crystal  symmetry  case  functional  strain normal to the (001) plane [%]
CuFeSe2  P-42m  -1.5% biaxial strain in the (001) plane  PBEsol  1.396
tetragonal HfTi₂N₃  I4/mmm, No. 139  (001)-plane biaxial strain: +2.25%  PBE  -0.927
tetragonal Ir₂RhNiAl₄  P4mm, No. 99  (001)-plane biaxial strain: +1.5%  PBE  -2.046
tetragonal Pb₂ZrTiO₆  P4mm, No. 99  (001)-plane biaxial strain: -0.8%  PBEsol  1.457
barium monoferrite (BaFe₂S₄)  -  (001)-plane biaxial strain: +1.6%  r2SCAN  -0.318
tetragonal Fe₅Co₄Pd  P4/mmm, No. 123  (001)-plane biaxial strain: +0.5%  PBEsol  -0.644
tetragonal Na₄AsBr  I4/mmm, No. 139  (001)-plane biaxial strain: -3%  PBE  0.706
KCuTiN2  P-4m2  -0.5% biaxial strain in the (001) plane  PBEsol  0.211
tetragonal Ag₂PbSnTe₄  I4̄, No. 82  (001)-plane biaxial strain: +1.6%  PBEsol  -2.390
tetragonal Fe₃Pt₂Co₃  P4̄m2, No. 115  (001)-plane biaxial strain: -1%  PBE  1.216
tetragonal Li₂MnCoP₂  P4̄m2, No. 115  (001)-plane biaxial strain: -1%  PBE  0.686
tetragonal BaSrIrO₄  I4mm, No. 107  (001)-plane biaxial strain: -2.4%  PBEsol  1.401
Ag2InSn  P4/mmm  +3% biaxial strain in the (001) plane  PBEsol  -3.891
anatase TiO₂  -  (001)-plane biaxial strain: -1.5%  PBEsol  2.465
PtZnO2  P4/nmm  -0.75% biaxial strain in the (001) plane  rev-vdW-DF2  0.561
tetragonal BaSrZr₂O₆  P4/mmm, No. 123  (001)-plane biaxial strain: +3.6%  PBEsol  -1.529
tetragonal RuNiAl₂  P4/mmm, No. 123  (001)-plane biaxial strain: -0.8%  PBE  0.618
tetragonal Sr₂TiNbO₆  P4/mmm, No. 123  (001)-plane biaxial strain: +1.5%  PBE  -0.797
tetragonal La₂AgZnSb₄  P4̄m2, No. 115  (001)-plane biaxial strain: -1%  r2SCAN  1.060
TaWCo6  P4/mmm  -2.4% biaxial strain in the (001) plane  PBEsol  2.267
tetragonal Cr₂Tl  I4/mmm, No. 139  (001)-plane biaxial strain: -3%  PBEsol  5.413